Calculated properties

r2SCAN predicts that Nb2CoB2 in Immm has a nearest neighbours (B–B) of 1.87 Å, a nearest neighbours (Co–B) of 2.14 Å and a nearest neighbours (Nb–B) of 2.41 Å.